Computed values

stack of α-In2Se3-type Ga2Se3 (fourfold side up), α-In2Se3-type Ga2Se3 (fourfold side down) and α-In2Se3-type Ga2Se3 (fourfold side up) (bottom to top) in AcBbA BcCaB CbAaC stacking, atomic planes listed from the bottom, A/B/C for anions and a/b/c for cations by rev-vdW-DF2 with spin-orbit coupling (remark: not checked against measurements) -> mean electrostatic potential at layer 2's atoms minus layer 1's (from the bottom) -14.6 mV, mean electrostatic potential at layer 3's atoms minus layer 2's (from the bottom) 51.6 mV
stack of 3 WSe2 monolayers arranged AbA, BcB, CaC from bottom to top, atomic planes listed from the bottom, A/B/C for anions and a/b/c for cations by r2SCAN+rVV10 (remark: not checked against measurements) -> mean electrostatic potential at layer 2's atoms minus layer 1's (from the bottom) -39.9 mV, electron transfer upward from layer 1 to layer 2 1.33 ×10¹² cm⁻², mean electrostatic potential at layer 3's atoms minus layer 2's (from the bottom) -53.7 mV, electron transfer upward from layer 2 to layer 3 1.47 ×10¹² cm⁻²
4-layer stack of H-MoTe2 in AbA BcB CbC AcA stacking, atomic planes listed from the bottom, A/B/C for anions and a/b/c for cations by LDA (remark: not checked against measurements) -> mean electrostatic potential at layer 2's atoms minus layer 1's (from the bottom) -51.2 mV, mean electrostatic potential at layer 3's atoms minus layer 2's (from the bottom) 0.0 mV, mean electrostatic potential at layer 4's atoms minus layer 3's (from the bottom) 51.2 mV
4-layer stack of GaS in AbbA BccB AbbA BccB stacking, atomic planes listed from the bottom, A/B/C for anions and a/b/c for cations by optB86b-vdW (remark: not checked against measurements) -> mean electrostatic potential at layer 2's atoms minus layer 1's (from the bottom) -8.2 mV, mean electrostatic potential at layer 3's atoms minus layer 2's (from the bottom) 15.9 mV, mean electrostatic potential at layer 4's atoms minus layer 3's (from the bottom) -23.2 mV
5L MoS2 (AbA CaC AcA CaC AbA), atomic planes listed from the bottom, A/B/C for anions and a/b/c for cations by optB86b-vdW (remark: not checked against measurements) -> mean electrostatic potential at layer 2's atoms minus layer 1's (from the bottom) 65.0 mV, mean electrostatic potential at layer 3's atoms minus layer 2's (from the bottom) -0.1 mV, mean electrostatic potential at layer 4's atoms minus layer 3's (from the bottom) 0.1 mV, mean electrostatic potential at layer 5's atoms minus layer 4's (from the bottom) -65.0 mV
5-layer stack of InSe in AbbA CaaC AbbA CaaC AbbA stacking, atomic planes listed from the bottom, A/B/C for anions and a/b/c for cations by LDA (remark: not checked against measurements) -> mean electrostatic potential at layer 2's atoms minus layer 1's (from the bottom) 37.7 mV, mean electrostatic potential at layer 3's atoms minus layer 2's (from the bottom) -16.2 mV, mean electrostatic potential at layer 4's atoms minus layer 3's (from the bottom) 16.2 mV, mean electrostatic potential at layer 5's atoms minus layer 4's (from the bottom) -37.7 mV
5-layer stack of WS2 in AbA CaC AbA CaC AcA stacking, atomic planes listed from the bottom, A/B/C for anions and a/b/c for cations by LDA (remark: not checked against measurements) -> mean electrostatic potential at layer 2's atoms minus layer 1's (from the bottom) 90.4 mV, mean electrostatic potential at layer 3's atoms minus layer 2's (from the bottom) -77.1 mV, mean electrostatic potential at layer 4's atoms minus layer 3's (from the bottom) 76.7 mV, mean electrostatic potential at layer 5's atoms minus layer 4's (from the bottom) -12.2 mV
a 4-layer stack of BN in Ab Ba Ac Ca stacking, sites lettered from the bottom, anions in capitals by rev-vdW-DF2 (remark: not checked against measurements) -> mean electrostatic potential at layer 2's atoms minus layer 1's (from the bottom) 30.5 mV, mean electrostatic potential at layer 3's atoms minus layer 2's (from the bottom) 136.0 mV, mean electrostatic potential at layer 4's atoms minus layer 3's (from the bottom) -24.1 mV
a 4-layer stack of MoSe2 in AbA CaC AcA CbC stacking, sites lettered from the bottom, anions in capitals by HSE06 on r2SCAN+rVV10 geometries (remark: not checked against measurements) -> mean electrostatic potential at layer 2's atoms minus layer 1's (from the bottom) 53.3 mV, mean electrostatic potential at layer 3's atoms minus layer 2's (from the bottom) 0.0 mV, mean electrostatic potential at layer 4's atoms minus layer 3's (from the bottom) -53.4 mV
a 3-layer stack of GaSe in AbbA CaaC AccA stacking, sites lettered from the bottom, anions in capitals by rev-vdW-DF2 (remark: not checked against measurements) -> mean electrostatic potential at layer 2's atoms minus layer 1's (from the bottom) 36.0 mV, mean electrostatic potential at layer 3's atoms minus layer 2's (from the bottom) -11.7 mV